DFT results

PBEsol predicts that Si: silicon with 1 As and 2 Ga added, and 1 Si removed, structure c63f11 has an E − E<sub>start</sub> of 0.64 eV.